bare TiN(100) surface, reaction [C2H3O2]* + MoOCl4 → Cl* + [C2H3O2]MoOCl3* at a full inhibitor layer of acetic acid (bound by AcOH → C2H3O2* + ½ H2; 5.6 per nm²), 1.78 nm² of surface per supercell / r2SCAN+rVV10 (remark: an unconfirmed saddle) / reacting Mo-O distance at the transition state: 2.98 Å / reacting Cl-Ti distance at the transition state: 2.50 Å / reacting Mo-Cl distance at the transition state: 2.46 Å / reacting O-Ti distance at the transition state: 2.36 Å
a-SiO2 (4.1 OH/nm²), reaction [C4H7O2]* + Mo(CO)6 → [C4H7O2]Mo(CO)5* + CO at a full inhibitor layer of butanoic acid (bound by nPrCOOH + OH* → C4H7O2* + H2O; 3.4 per nm²), 1.45 nm² of surface per supercell / r2SCAN+rVV10 (remark: an unconfirmed saddle; one patch of a glass that a learned potential made; the slab has a lower form) / reacting Mo-O distance at the transition state: 2.63 Å / reacting Mo-C distance at the transition state: 2.82 Å
amorphous Al2O3 with 7.2 OH per nm², reaction MoCl5 → MoCl4* + Cl* at a full inhibitor layer of bis(dimethylamino)dimethylsilane (bound by SiMe2(NMe2)2 + H* → SiC4H12N* + C2H7N; 1.8 per nm²), less one molecule per cell,, 1.11 nm² cell / r2SCAN+rVV10 (remark: one patch of a glass that a learned potential made; the slab has a lower form) / reacting Mo-O distance at the transition state: 1.99 Å / reacting Cl-Al distance at the transition state: 2.71 Å / reacting Mo-Cl distance at the transition state: 2.48 Å / reacting O-Al distance at the transition state: 1.81 Å
bare Co(0001) surface, reaction [C2H5O]* + MoO2Cl2 → Cl* + [C2H5O]MoO2Cl at a full inhibitor layer of ethanol (bound by EtOH → C2H5O* + ½ H2; 5.4 per nm²), 1.47 nm² of surface per supercell / r2SCAN+rVV10 / reacting Mo-O distance at the transition state: 2.82 Å / reacting Mo-Cl distance at the transition state: 2.43 Å / reacting Cl-Co distance at the transition state: 3.47 Å
bare Mo(110), reaction [O]* + Mo(CO)6 → [O]Mo(CO)5* + CO at a full inhibitor layer of butanoic acid (bound by nPrCOOH → C4H7O* + O* + ½ H2; 3.9 per nm²), 1.54 nm² cell / r2SCAN+rVV10 (remark: an unconfirmed saddle) / reacting Mo-O distance at the transition state: 2.30 Å / reacting Mo-C distance at the transition state: 2.96 Å
amorphous Si3N4 film surface with NH2 and NH site densities of 4.3 and 4.3 nm⁻², respectively, reaction [C7H5O2]* + MoCl5 → Cl* + [C7H5O2]MoCl4 at a full inhibitor layer of benzoic acid (bound by PhCOOH + NH2* → C7H5O2* + NH3; 4.3 per nm²), less one molecule per cell,, 1.16 nm² of surface per supercell / r2SCAN+rVV10 (remark: one patch of a glass that a learned potential made; the slab has a lower form) / reacting Mo-O distance at the transition state: 2.19 Å / reacting Cl-Si distance at the transition state: 2.37 Å / reacting Mo-Cl distance at the transition state: 2.41 Å / reacting O-Si distance at the transition state: 2.13 Å
bare Ru(0001), reaction MoO2Cl2 → MoOCl2* + O* at a full inhibitor layer of butylphosphonic acid (bound by BuPO3H2 → PC4H10O3* + ½ H2; 5.7 per nm²), 1.57 nm² cell / r2SCAN+rVV10 (remark: an inhibitor lifts off the surface, over an unknown barrier; includes a rearrangement of the surface; other bonds change too; the inhibitors move aside, over an unknown barrier; the reference layer relaxed to a lower form) / reacting Mo-O distance at the transition state: 2.28 Å / reacting Mo-Ru distance at the transition state: 2.62 Å / reacting O-Ru distance at the transition state: 2.16 Å
hydroxylated m-ZrO2(-111) with 4.5 bridging OH/nm², reaction [C5H7O2]* + MoO2Cl2 → Cl* + [C5H7O2]MoO2Cl* at a full inhibitor layer of acetylacetone (enol) (bound by Hacac + OH* → C5H7O2* + H2O; 3.0 per nm²), 1.33 nm² of surface per supercell / r2SCAN+rVV10 (remark: an unconfirmed saddle) / reacting Mo-O distance at the transition state: 2.06 Å / reacting Cl-Zr distance at the transition state: 2.51 Å / reacting Mo-Cl distance at the transition state: 2.81 Å / reacting O-Zr distance at the transition state: 3.94 Å
a-InGaZnO4 (6.9 OH/nm²), reaction MoO2Cl2 → MoO2Cl* + Cl* at a full inhibitor layer of aniline (bound by aniline + OH* → C6H6N* + H2O; 4.3 per nm²), 1.16 nm² of surface per supercell / r2SCAN+rVV10 (remark: an unconfirmed saddle; one patch of a glass that a learned potential made; the slab has a lower form) / reacting Mo-O distance at the transition state: 1.93 Å / reacting Cl-Zn distance at the transition state: 2.33 Å / reacting Mo-Cl distance at the transition state: 2.69 Å / reacting O-Zn distance at the transition state: 2.25 Å